Calculated properties

Q: What does DFT (r2SCAN) give for an indium atom occupying a cadmium lattice site (In_Cd) in stannite CdCu2GeTe4 (1-in-5 replacement)?
A: The theoretical occupied-unoccupied gap is 0.000 eV.

Q: What does DFT (PBEsol) give for a neutral S vacancy in Pb4SSe3 [Imm2] (32-atom cell)?
A: The theoretical occupied-unoccupied gap is 0.000 eV.

Task: estimate the optB86b-vdW result for a tellurium atom occupying an astatine lattice site (Te_At) (site 3 of 3) in TaAt4 [C2/m] (1-in-24 replacement).
Answer: theoretical occupied-unoccupied gap 0.000 eV

Task: estimate the HSE03 result for a neutral vacant antimony site (Va_Sb) (site 5 of 6) in Al5InSb6 [Pm] (24-site supercell).
Answer: theoretical occupied-unoccupied gap 0.000 eV

Q: What does HISS give for a neutral vacant indium site (Va_In) in InLuBa2Se5 [P21] (36-site supercell)?
A: The theoretical occupied-unoccupied gap is 1.540 eV, the total magnetization of the cell is 1 μB and the maximum local spin moment is 0.412 μB.

Task: estimate the PBEsol+U result for a bromine atom occupying a silicon lattice site (Br_Si) in C40 chromium disilicide [P6222] (1-in-18 replacement) (remark: doubtful: the moment doesn't fit the electron count, so bands are partly filled on this k-mesh).
Answer: theoretical occupied-unoccupied gap 0.000 eV

Q: What does hybrid DFT (HSE06) give for a bismuth atom occupying a calcium lattice site (Bi_Ca) (9-fold site) in Cu2Mg2Ca3As4 [P-3m1] (1-in-9 replacement)?
A: The theoretical occupied-unoccupied gap is 0.000 eV.

Task: estimate the hybrid DFT (HSE06) result for copper metasilicate [Pmma] (remark: not the ground state).
Answer: theoretical occupied-unoccupied gap 3.809 eV and maximum local spin moment 0.777 μB